Formula & Space group & System & Theory & Remark & Defect formation enthalpy ΔH$_{f}$ [eV] \\
\hline
Hf3TaNb3C7 & Cm & neutral Nb vacancy (site 3 of 3), 42-atom cell, from the pure elements & r²SCAN & - & 7.3 \\
monoclinic K$_{2}$YBiS$_{4}$ (potassium yttrium bismuth sulfide) & P2/m & neutral K-site vacancy (site 1 of 2), 32-atom cell, from the pure elements & DFT-LDA & doubtful: it includes the strain energy of another functional's geometry & 3.5 \\
Mg7Sc & I4/mmm & neutral Sc-on-Mg antisite (next to 10 Mg and 2 Sc), 72-atom cell, Mg-rich & GGA-PBEsol & - & 0.4 \\
monoclinic TiSi$_{7}$C$_{8}$ & Cm & neutral Ti interstitial, 64-atom cell, from the pure elements & GGA-PBEsol & doubtful: the cell isn't fully relaxed & 3.7 \\
trigonal Lu-Cu-Al compound LuCuAl & P31m & neutral antisite Al on the Cu sublattice (6-fold site), 27-atom cell, from the pure elements & GGA-PBEsol & doubtful & 0.6 \\
monoclinic lead tetragermanate & C2 & neutral O-site vacancy (site 5 of 5), 28-atom cell, from the pure elements & r2SCAN+rVV10 & - & 3.6 \\
tetragonal Fe-Co-Pt compound Fe$_{9}$Co$_{2}$Pt & P4/mmm & neutral Co-site vacancy, 24-atom cell, from the pure elements & DFT-LDA & doubtful: it includes the strain energy of another functional's geometry & 2.3 \\
monoclinic Mg-Pd-Sn compound Mg$_{4}$Pd$_{2}$Sn$_{5}$ & P2/m & neutral Mg-site vacancy (next to 4 Pd), 33-atom cell, from the pure elements & r²SCAN & - & 1.5 \\